Simulation summary

Within r²SCAN, trigonal Fe$_{2}$Co (P-3m1) is found to have a K$_{0}$ of 199 GPa.
Within r²SCAN, monoclinic HfTi$_{3}$N$_{5}$ (Cm) is found to have a K$_{0}$ of 161 GPa.
Within r²SCAN, K2LiAsO4 (P21) is found to have a K$_{0}$ of 42 GPa.
rhombohedral TaNbO$_{3}$F$_{3}$ (R3m) was studied in r²SCAN, where its K$_{0}$ equals 145 GPa.
Within r²SCAN, hexagonal ZrBeGe (P6$_{3}$/mmc) is found to have a K$_{0}$ of 137 GPa.
hexagonal Au$_{4}$InGa$_{3}$O$_{8}$ (P6$_{3}$/mmc) was studied in r²SCAN, where its K$_{0}$ equals 166 GPa.
CuCoVO4(OH) (P212121) was studied in r²SCAN, where its K$_{0}$ equals 82 GPa.
Within r²SCAN, tetragonal MgP$_{2}$ (I4$_{1}$22) is found to have a K$_{0}$ of 50 GPa.
Within r2SCAN+rVV10, Zn2BeTe3 (Cmc21) is found to have a K$_{0}$ of 55 GPa.
monoclinic Pt$_{13}$As$_{2}$S$_{24}$ (C2/m) was studied in r²SCAN, where its K$_{0}$ equals 49 GPa.
TaNb2Mo3 (P-3m1) was studied in r²SCAN, where its K$_{0}$ equals 231 GPa.
Within r²SCAN, rhombohedral NaTeO$_{3}$ (R3) is found to have a K$_{0}$ of 87 GPa.